Compound, Case, Theory, Remark, Number of contacts per unit area between film N and electrode Ta atoms [per nm²], Shortest contact distance between film N and electrode Ta atoms [Å], "avg. contact length, film N to electrode Ta [Å]", Number of contacts per unit area between film Al and electrode Ta atoms [per nm²], Shortest contact distance between film Al and electrode Ta atoms [Å], "avg. contact length, film Al to electrode Ta [Å]"
"capacitor at V = 0 (film: wurtzite Al₀.₇₅Y₀.₂₅N (0001), both electrodes: TaC (111) with Ta termination)", "ordered-alloy slab of 8 cation planes, minority cations forming zigzag chains, NaCl-structure TaC strained to fit the slab, abrupt single-domain approximation, interface where the polarization points into the slab", r2SCAN+rVV10, not checked against measurements; the electrode is strained by up to 6.2%, 10.7, 2.05, 2.09, 24.2, 3.16, 3.25